First-principles data

When a (10-11)-oriented Mn6ZrGe6 surface [P6/mmm, #191] (film thickness 11.5 Å) is calculated with PET-OMat-S (machine-learned potential), the specific surface energy is 1.48 J/m^2.
We ran HSE on a (100)-oriented CrMo4V8 surface [C2/m, #12] (film thickness 8.5 Å) (remark: doubtful: it includes the strain energy of another functional's geometry) and found that its specific surface energy is 3.18 J/m^2.
When a (001)-oriented Ag2Mg4Sr surface [P4_2/mnm, #136] (film thickness 9.1 Å) is calculated with PET-MAD-S 1.6 (machine-learned potential), the specific surface energy is 0.83 J/m^2.
We ran GGA-PBEsol on a (001)-oriented ZnNaKSe2 surface [C2/c, #15] (film thickness 10.8 Å) and found that its specific surface energy is 0.27 J/m^2.
When a (110)-oriented TiGeO4 surface [C2/m, #12] (film thickness 10.5 Å) is calculated with PBEsol+U (remark: doubtful: it includes the strain energy of another functional's geometry), the specific surface energy is 0.79 J/m^2.
When a (110)-oriented NiIrScMg surface [F-43m, #216] (film thickness 8.8 Å) is calculated with HSE (remark: doubtful: it includes the strain energy of another functional's geometry), the specific surface energy is 1.62 J/m^2.
When a (100)-oriented GaRhV2 surface [I4/mmm, #139] (film thickness 4.1 Å) is calculated with PET-OMat-S (machine-learned potential), the specific surface energy is 1.89 J/m^2.
We ran BLYP on a (11-20)-oriented Cu2NiBa surface [R-3m, #166] (film thickness 4.2 Å) (remark: doubtful: it includes the strain energy of another functional's geometry) and found that its specific surface energy is 0.84 J/m^2.